Formula & Space group & Case & Method & Remark & Result \\
\hline
Sr2Zn2As3 & C2/m & -3.6% biaxial strain in the (001) plane & GGA-PBEsol & - & strain-induced change in total energy 22.62 meV/atom; average in-plane stress (tensile positive) -4.275 GPa \\
monoclinic YbPt5 & Cm, #8 & biaxially strained by +2% in the (001) plane, cell otherwise fixed & GGA-PBEsol & doubtful & strain-induced change in total energy 18.28 meV/atom \\
Ti4Ru5Al & P4/mmm & +2.4% uniaxial strain along [100], other dimensions held & SevenNet-l3i5 (machine-learned potential) & - & strain-induced change in total energy 9.061 meV/atom; uniaxial tensile stress (negative in compression) 8.159 GPa \\
monoclinic Lu2Cr2C3 & C2/m, #12 & under biaxial strain of +1.6% in the (100) plane & GGA-PBEsol & - & strain-induced change in total energy 4.512 meV/atom; average in-plane stress (tensile positive) 3.574 GPa \\
monoclinic Mn2Fe3Co2 & Cm, #8 & under +3.6% shear between [010] and [001] & PET-OMat-S (machine-learned potential) & - & strain-induced change in total energy 3.289 meV/atom; shear stress τ 2.605 GPa \\
tetragonal MnCu4Hg5 & P4/mmm, #123 & under biaxial strain of +2.4% in the (001) plane & r2SCAN meta-GGA & doubtful & strain-induced change in total energy 3.259 meV/atom \\
monoclinic Sn9Ge3Si8 & C2, #5 & ε_[001] = -1%, uniaxial & BEEF-vdW & - & strain-induced change in total energy 0.593 meV/atom; uniaxial tensile stress (negative in compression) -0.640 GPa \\
monoclinic LaAg5Se4 & C2/m, #12 & biaxially strained by +1.6% in the (100) plane, cell otherwise fixed & SG4 & - & strain-induced change in total energy 4.456 meV/atom; average in-plane stress (tensile positive) 1.918 GPa \\
guanajuatite (bismuth selenide) & - & biaxially strained by +1.5% in the (001) plane, cell otherwise fixed & GFN1-xTB (tight binding) & doubtful: it relaxed to a cell whose proportions differ from the given one's by over 8% & strain-induced change in total energy 4.901 meV/atom; average in-plane stress (tensile positive) 1.948 GPa \\
rhombohedral Si5CSn4 & R3m, #160 & biaxially strained by +1% in the (11-20) plane, cell otherwise fixed & GFN1-xTB (tight binding) & - & strain-induced change in total energy 2.276 meV/atom; average in-plane stress (tensile positive) 1.615 GPa \\
moganite (silica) & - & under biaxial strain of -1.6% in the (010) plane & r2SCAN meta-GGA & - & strain-induced change in total energy 2.524 meV/atom; average in-plane stress (tensile positive) -1.583 GPa \\
TiMoAs2 & Pmc21 & -2% uniaxial strain along [001] & PET-OMat-S (machine-learned potential) & - & strain-induced change in total energy 3.519 meV/atom; uniaxial tensile stress (negative in compression) -3.406 GPa \\
hexagonal Ca2PdCuP2 & P-6m2, #187 & biaxially strained by +2% in the (0001) plane, cell otherwise fixed & PET-OMAD-S (machine-learned potential) & - & strain-induced change in total energy 11.49 meV/atom; average in-plane stress (tensile positive) 4.645 GPa \\
MgGeO3 & R3 & -1.2% biaxial strain in the (0001) plane & PET-OMAD-S+D3(BJ) (machine-learned potential) & - & strain-induced change in total energy 3.699 meV/atom; average in-plane stress (tensile positive) -5.306 GPa \\
rhombohedral In3Ga4Sb4As3 & R3m, #160 & under biaxial strain of +2.4% in the (0001) plane & MACE-MPA-0 (machine-learned potential) & - & strain-induced change in total energy 9.824 meV/atom; average in-plane stress (tensile positive) 2.156 GPa \\
rhombohedral InGaPSb & R3m, #160 & ε_[11-20] = -3%, uniaxial & GGA-PBEsol & - & strain-induced change in total energy 4.883 meV/atom; uniaxial tensile stress (negative in compression) -1.573 GPa \\
triclinic AgAu3Hg4S4 & P-1, #2 & under biaxial strain of -1.5% in the (100) plane & r2SCAN meta-GGA & - & strain-induced change in total energy 2.180 meV/atom; average in-plane stress (tensile positive) -0.909 GPa \\
cubic potassium niobate & - & ε_[001] = +1%, uniaxial & MACE-MPA-0 (machine-learned potential) & - & strain-induced change in total energy 1.257 meV/atom; uniaxial tensile stress (negative in compression) 2.966 GPa \\
calcium ferrite-type CaAl2O4 & Pnma, #62 & under biaxial strain of -1.5% in the (001) plane & GGA-PBEsol & - & strain-induced change in total energy 5.479 meV/atom; average in-plane stress (tensile positive) -6.282 GPa \\
tetragonal SrCu4Sn2 & I4/mcm, #140 & under biaxial strain of +1.2% in the (001) plane & HSE06 hybrid DFT & doubtful & strain-induced change in total energy 2.466 meV/atom \\
orthorhombic In3Al2Sb2As3 & Imm2, #44 & under biaxial strain of +1% in the (010) plane & GGA-PBEsol & - & strain-induced change in total energy 1.837 meV/atom; average in-plane stress (tensile positive) 1.039 GPa \\
orthorhombic Sn5Pb2Si3 & Imm2, #44 & under biaxial strain of +1% in the (001) plane & MACE-MPA-0 (machine-learned potential) & doubtful: it relaxed to a cell whose proportions differ from the given one's by over 8% & strain-induced change in total energy 0.414 meV/atom; average in-plane stress (tensile positive) 0.206 GPa \\
tetragonal Sc4In2GaN7 & I4mm, #107 & ε_[001] = +2.4%, uniaxial & GGA-PBEsol & - & strain-induced change in total energy 4.776 meV/atom; uniaxial tensile stress (negative in compression) 5.534 GPa \\
orthorhombic VAu2 & Cmcm, #63 & under biaxial strain of +2.4% in the (010) plane & MACE-MPA-0 (machine-learned potential) & doubtful & strain-induced change in total energy 15.48 meV/atom; average in-plane stress (tensile positive) 5.835 GPa \\